According to DFT (r2SCAN), HfZr2 (space group Cmcm, #63) has a formation energy from the elements of 0.01 eV/atom.

At the DFT (r2SCAN) level, Ti2NbSi (space group P4_2/n, #86) shows a formation energy from the elements of -0.52 eV/atom.

At the DFT (r2SCAN) level, Sr3Zr2O7 (space group I4/mmm, #139) shows a formation energy from the elements of -3.45 eV/atom.

According to DFT (r2SCAN), ThCu2Sn2 (space group P4/nmm, #129) has a formation energy from the elements of -0.37 eV/atom.